{"formula": "GaNb4Se4S4", "sg": "F-43m", "xc": "r²SCAN", "formation energy from the elements [eV/atom]": -1.11}
{"formula": "CaPdSb2", "sg": "Cmcm", "xc": "r2SCAN+rVV10", "formation energy from the elements [eV/atom]": -0.69}
{"formula": "Ba2RuIrGa6", "sg": "Fm-3m", "xc": "r²SCAN", "formation energy from the elements [eV/atom]": -0.55}
{"formula": "Gd3OsAl3Ge2", "sg": "P-62m", "xc": "r²SCAN", "formation energy from the elements [eV/atom]": -0.79}
{"formula": "mullite-type Al5O6(BO3)", "xc": "r²SCAN", "formation energy from the elements [eV/atom]": -3.20}
{"formula": "Mg2Al3Si2", "sg": "C2/m", "xc": "r²SCAN", "formation energy from the elements [eV/atom]": 0.05}
{"formula": "Zr3AlS", "sg": "Cmcm", "xc": "r²SCAN", "formation energy from the elements [eV/atom]": -0.98}
{"formula": "Ba4Nb2TeO12", "sg": "R3m", "xc": "r²SCAN", "formation energy from the elements [eV/atom]": -2.82}
{"formula": "KNa2PuBr6", "sg": "R3", "xc": "r2SCAN+rVV10", "formation energy from the elements [eV/atom]": -1.87}
{"formula": "Mg6Ir5In", "sg": "Cmmm", "xc": "r²SCAN", "formation energy from the elements [eV/atom]": -0.33}
{"formula": "NaCd(BF4)F2", "sg": "C2", "xc": "r²SCAN", "formation energy from the elements [eV/atom]": -2.88}
{"formula": "C8H5NO", "sg": "P2_1/c", "xc": "r2SCAN+rVV10", "formation energy from the elements [eV/atom]": -0.02}
{"formula": "Cr5Ir6Si", "sg": "Immm", "xc": "r²SCAN", "formation energy from the elements [eV/atom]": -0.38}
{"formula": "TiP2O7", "sg": "C2/c", "xc": "r²SCAN", "formation energy from the elements [eV/atom]": -2.67}
{"formula": "Ac5Os2O12", "sg": "C2/m", "xc": "r²SCAN", "formation energy from the elements [eV/atom]": -2.82}
{"formula": "YZrIn6", "sg": "P4/mmm", "xc": "r²SCAN", "formation energy from the elements [eV/atom]": -0.41}